First-principles data

At the r²SCAN level, tungsten carbide (WC) (P-6m2) (WC-type phase, biaxial tension in (0001), εxx = εyy, σzz = 0, z normal to the plane) shows a small-strain biaxial modulus of 919 GPa.